With DFT (PBEsol), we obtain for MnCoZn2 (P4/mmm) an elastic constant C11 of 174.2 GPa, an elastic constant C12 of 144.7 GPa, an elastic constant C13 of 121.4 GPa, an elastic constant C33 of 175.9 GPa, an elastic constant C44 of 103.3 GPa and a Poisson's ratio (Hill average) of 0.326.
With EAM (force field), we obtain for MoNi3 (Pm-3m) an elastic constant C11 of 138.6 GPa, an elastic constant C12 of 155.8 GPa, an elastic constant C44 of 118.9 GPa and a highest zone-centre vibration of the computed cell of 305.0 cm⁻¹.